First-principles data

Sr₂CdP₂ in Cmc2₁ was studied in r2SCAN+rVV10, where its ρ_calc equals 4.35 g/cm^3, its energy above the convex hull of competing phases equals -66 meV atom⁻¹ and its cohesion energy equals 3.56 eV per atom. Within DFT-r2SCAN, Ti6Tl2O in I4/mmm is found to have a ρ_calc of 8.04 g/cm^3, an energy above the convex hull of competing phases of 19 meV atom⁻¹, a cohesion energy of 4.59 eV per atom and a total density of states (TDOS) at EF of 0.26 per eV per atom.